DFT results

At the SCAN level, LiTaRuGe (space group F-43m) shows a mh* (harmonic average over directions) of 0.563 m_e.
At the GGA-PBEsol level, rubidium potassium fluoride (RbK4F5) (space group C2/m) (remark: doubtful) shows a mh* (harmonic average over directions) of 2.697 m_e.